When the reaction C2H6* → 2 CH3* on Si-terminated C54-TiSi2(111) is calculated with harmonic transition-state theory on rev-vdW-DF2 (remark: this method missed its lab check on barriers), the log10 of the forward rate constant in s⁻¹ (200 °C) is -13.6, the log10 of the forward rate constant in s⁻¹ (300 °C) is -9.1, the log10 of the forward rate constant in s⁻¹ (400 °C) is -5.9, the log10 of the backward rate constant in s⁻¹ (300 °C, per site at unit coverages) is -7.4 and the log10 of the reaction probability per collision from the gas (300 °C) is -21.2.
When an In atom (with a share of the trapped electrons; neighbours O at 2.10, 2.13 and 2.27 Å; nearest metal In at 2.98 Å; 2.0 Å from the defect) at an O vacancy holding one H (charge -1; as H on metal; the missing O was bonded to 4 In; nearest metals In at 1.9 Å, In at 2.0 Å, In at 2.3 Å, In at 2.3 Å and Ga at 3.5 Å) in amorphous mixed oxide of indium, gallium and zinc in the atomic proportions 3:1:2 is calculated with LAK on r2SCAN geometries (remark: such values missed their lab check, which had only other elements; a learned potential made the glass; metals trap two of the electrons, and in HSE06 such forms are almost never as stable as charge +1; the sign means little, as η is near 1), the quadrupole coupling C_Q of ¹¹⁵In is -277 MHz and the field-gradient asymmetry η is 0.91.
We ran LC-ωPBE-D3(BJ)/SMD//B3LYP-D4 on Si(CH$_{3}$)(OH)$_{2}$–OSiH$_{3}$ + H$_{2}$SO$_{4}$ (aqueous Si–O cleavage, low-k organosilicate cluster model) (associative mechanism, 3 additional explicit waters, preformed etchant complex at 1 mol/L) (remark: this method missed its lab check) and found that its Gibbs energy of the reactant complex relative to the separated reactants (25 °C) is 10.3 kJ/mol, its Gibbs energy of the first transition state relative to the separated reactants (Si-O forms and H transfer, 25 °C) is 62.6 kJ/mol, its Gibbs energy of the intermediate relative to the separated reactants (adduct, 25 °C) is 56.1 kJ/mol, its Gibbs energy of the second transition state relative to the separated reactants (Si-O breaks and H transfer, 25 °C) is 80.3 kJ/mol and its Gibbs energy of the product complex relative to the separated reactants (25 °C) is 34.7 kJ/mol.
We ran PBEsol on r2SCAN geometries on Os on Ag's site at the coherent twin boundary on (111) in Ag (Fm-3m) (remark: not checked against measurements; this method finds another magnetic state) and found that its segregation energy (on the site nearest the fault plane, negative if bound) is 0.064 eV and its segregation energy (on the lowest site near the fault, negative if bound) is 0.033 eV.
We ran r2SCAN meta-GGA on a P atom occupying a N lattice site adjacent to interstitial H ($\mathrm{P_{N}}$–$\mathrm{H_{i}}$) in gallium nitride GaN (charge -1, atom: Ga with 1 H at 1.63 Å, 3 N at 1.99 to 2.00 Å and 1 P at 2.25 Å, 1.6 Å from the defect) and found that its Bader charge of Ga (ground state) is 1.46 e and its change in the Bader charge of Ga (from the perfect crystal) is -0.15 e.
We ran transition-state theory with Eckart tunneling on ωB97M-V//ωB97X-D3(BJ) on Nb((CH$_{3}$)$_{3}$CN)(N(CH$_{3}$)$_{2}$)3 + H$_{2}$O → Nb((CH$_{3}$)$_{3}$CNH)(N(CH$_{3}$)$_{2}$)3(OH) (addition, gas phase) (remark: not checked against measurements; may be far slower at low pressure) and found that its log10 of the reaction probability per collision (100 °C, high-pressure limit) is -8.2, its log10 of the reaction probability per collision (200 °C, high-pressure limit) is -7.5, its log10 of the reaction probability per collision (300 °C, high-pressure limit) is -6.9 and its log10 of the reaction probability per collision (400 °C, high-pressure limit) is -6.5.
We ran RPBE on r2SCAN+rVV10 geometries on one Fe atom on free-standing monolayer h-BN with a divacancy (remark: the same calculation in r2SCAN+rVV10 missed its lab check) and found that its binding energy (at its deepest site, against the free atom, positive if bound) is 6.68 eV, its energy relative to the free atom (at the transition state for passing through) is -6.44 eV, its energy relative to an adatom on the pristine sheet (at its deepest site) is -6.83 eV and its energy relative to an adatom on the pristine sheet (at the transition state for passing through) is -6.59 eV.
When the reaction Rh(cod)(Cp)* → Rh(cyclo[CH2CH2CHCHCH2CHCHCH])(Cp)* + H* on Rh(111) precovered with 7.6 O per nm² (1.57 nm² cell, cod: 1,5-cyclooctadiene) is calculated with harmonic transition-state theory on optB88-vdW//rev-vdW-DF2 (remark: the same calculation in rev-vdW-DF2 missed its lab check on clean surfaces' barriers; the layer rearranges into a higher form than its reference, and a lower one may exist; the search may have missed a lower arrangement of the layer; may be too fast, as any rise to the separated fragments isn't counted), the log10 of the forward rate constant in s⁻¹ (200 °C) is 6.6, the log10 of the forward rate constant in s⁻¹ (300 °C) is 7.8 and the log10 of the forward rate constant in s⁻¹ (400 °C) is 8.7.